Zr-Zn-Sn compound Zr$_{2}$Zn$_{2}$Sn [P4/m, no. 83] | r2SCAN meta-GGA | net magnetic moment μ 0.0 Bohr magnetons per atom